Calculated properties

| crystal | case | theory | remark | result |
|---|---|---|---|---|
| bare Ru(0001) | surface Ru atom (bonded to H and 9 Ru, and to C of the adsorbate; level with the adsorbate-free surface's top heavy atom; one of 2 alike) beside reacted SiMe3F (split into C2H6FSi (on Ru) and CH3 (on Ru)), coverage 0.99 per nm² | r2SCAN+rVV10 | other products may be lower | r(Ru-H) 1.97 angstrom; shortest Ru–Ru bond length 2.58 angstrom; largest bond length d(Ru–Ru) 2.73 angstrom; length of the Ru-C bond to the adsorbed species 2.37 angstrom |
| bare RuAl(110) | surface Ru atom (bonded to H, 6 Al and 4 Ru, and to C and Zn of the adsorbate; 0.2 Å above the adsorbate-free surface's top heavy atom; one of 2 alike) beside intact adsorbed ZnEt2, coverage 1.00 per nm² | r2SCAN+rVV10 | at best metastable, as a reacted form is lower | r(Ru-H) 2.01 angstrom; shortest Ru–Al bond length 2.59 angstrom; d_max(Ru–Al) 2.70 angstrom; shortest Ru–Ru bond length 3.03 angstrom; largest bond length d(Ru–Ru) 3.15 angstrom; length of the Ru-C bond to the adsorbed species 2.46 angstrom |